Calculated properties

r²SCAN gives Co₂NiIn₇ (No. 139) a shear modulus of 45 GPa and a Young's modulus of 115 GPa.
r2SCAN+rVV10 predicts that GeWO₅ (No. 2) has a net moment of 0.00 μB/atom.
r²SCAN gives Ca2PtGeP4 (P2/m) a volume of 22.6 Å³/atom.
r²SCAN gives BaZr4Si2 (P4/mmm) a net moment of 0.00 μB/atom.
r2SCAN+rVV10 predicts that MgHg₂As₂ (No. 137) has an energy of formation of -0.12 eV/atom.
r²SCAN gives the (101) surface of Ba3Ta4ReO15 (P4/mbm) (remark: perhaps lowered by a distortion) a surface energy of 1.14 J/m2.
r²SCAN gives CuGa₂Si₂ (No. 166) an energy of formation of 0.16 eV/atom.
r²SCAN predicts that La₂PdSiO₆ (No. 14) has a density of 6.10 g/cm³, an energy above competing phases of 36 meV/atom and a cohesive energy of 6.33 eV/atom.
r2SCAN+rVV10 predicts that Bi2TeSe5 (I4/mmm) has an energy of formation of 0.03 eV/atom.
r2SCAN+U predicts that IrV2O6 (P-31m) has a net moment of 0.11 μB/atom.
r2SCAN+U predicts that YFeSc₂O₆ (No. 7) has a theoretical band gap of 1.43 eV.
r2SCANh gives Y₂PtZrO₆ (No. 12) a theoretical least direct gap of 2.79 eV, a theoretical band gap with spin-orbit coupling of 2.39 eV, a density of 6.93 g/cm³ and an energy above competing phases of 63 meV/atom.